Compound, Symmetry, Case, Method, Result, lab value
SiC, P63/mmc, -, GGA-PBE, density 3.900 g/cm³; mean distance to the nearest neighbour 2.044 Å; lattice constant a 2.877 Å; lattice constant c 4.764 Å; shortest distance from Si to another atom 2.044 Å, "SiC (α, P63mc): density = 3.2 g/cm³ (ceramic, sintered)"
HfNiGe, F-43m, -1% (001) biaxial strain, GGA-PBEsol, density 10.77 g/cm³; mean distance to the nearest neighbour 2.494 Å; shortest distance from Hf to its first shell of neighbours 2.494 Å; longest distance from Hf to its first shell of neighbours 2.494 Å; strain normal to the (001) plane 0.764 %, -
AuLi2AsO4, P-42m, -, GGA-PBEsol, density 5.940 g/cm³; mean distance to the nearest neighbour 1.871 Å; lattice constant a 4.804 Å; lattice constant c 4.237 Å; mean distance from the O site to its 4 nearest neighbours 2.018 Å, -
W2SSe3, P3m1, -, PBE+D3(BJ), density 9.169 g/cm³; mean distance to the nearest neighbour 2.494 Å; lattice constant a 3.248 Å; lattice constant c 12.62 Å; mean distance from the W site to its 6 nearest neighbours 2.504 Å, -
HfZr2N3, Cmmm, -, GGA-PBEsol, density 9.574 g/cm³; mean distance to the nearest neighbour 2.255 Å; lattice constant a 4.535 Å; lattice constant b 13.59 Å; lattice constant c 4.535 Å, -
Cu2SeP, R-3m, -, GGA-PBEsol, density 6.643 g/cm³; mean distance to the nearest neighbour 2.418 Å; lattice constant a 3.538 Å; lattice constant c 16.40 Å; mean distance from the Cu site to its 6 nearest neighbours 2.461 Å, -
half-Heusler MgPtSb, F-43m, -, GGA-PBE, density 8.856 g/cm³; mean distance to the nearest neighbour 2.749 Å; lattice constant a 6.349 Å; mean distance from the Mg site to its 4 nearest neighbours 2.749 Å, a = 6.263 Å (filled zincblende type)
InAgO, Cmme, -, GGA-PBE, density 6.380 g/cm³; mean distance to the nearest neighbour 2.165 Å; lattice constant a 6.422 Å; lattice constant b 8.469 Å; lattice constant c 4.569 Å; mean distance from the Ag site to its 2 nearest neighbours 2.088 Å, -
Sc3Al2N5, I4/mmm, -, GGA-PBE, density 4.125 g/cm³; mean distance to the nearest neighbour 2.051 Å; lattice constant a 3.118 Å; lattice constant c 21.43 Å; mean distance from the Al site to its 6 nearest neighbours 2.135 Å, -
Al4AsPSb2, Pm, -, GGA-PBE, density 3.666 g/cm³; mean distance to the nearest neighbour 2.490 Å; lattice constant a 5.890 Å; lattice constant b 4.187 Å; lattice constant c 8.401 Å; β of the conventional cell 90.02 °, -
BiGaN2, R-3m, -, GGA-PBEsol, density 9.883 g/cm³; mean distance to the nearest neighbour 2.275 Å; lattice constant a 3.291 Å; lattice constant c 16.48 Å; mean distance from the Bi site to its 6 nearest neighbours 2.515 Å, -
AgCuCo, I4mm, at 3 GPa, GGA-PBEsol, density 10.02 g/cm³; mean distance to the nearest neighbour 2.519 Å; mean distance from the Co site to its 14 nearest neighbours 2.746 Å, -
Mg3Zr3Tl2, Amm2, -, DFT-LDA, density 7.457 g/cm³; mean distance to the nearest neighbour 2.959 Å; lattice constant a 4.900 Å; lattice constant b 6.449 Å; lattice constant c 10.65 Å; mean distance from the Zr site to its 12 nearest neighbours 3.111 Å, -
SnSi7, P-43m, -0.5% (001) biaxial strain, GGA-PBE, density 2.981 g/cm³; mean distance to the nearest neighbour 2.408 Å; shortest distance from Sn to its first shell of neighbours 2.541 Å; longest distance from Sn to its first shell of neighbours 2.541 Å; strain normal to the (001) plane 0.382 %, -
CrTiS4, Cmmm, -, GGA-PBE, density 3.390 g/cm³; mean distance to the nearest neighbour 2.343 Å; lattice constant a 8.040 Å; lattice constant b 8.085 Å; lattice constant c 3.437 Å; mean distance from the Ti site to its 6 nearest neighbours 2.411 Å, -
Al3B3N5As, P3m1, -, rev-vdW-DF2, density 2.774 g/cm³; mean distance to the nearest neighbour 1.756 Å; lattice constant a 2.971 Å; lattice constant c 20.23 Å; mean distance from the As site to its 3 nearest neighbours 2.048 Å, -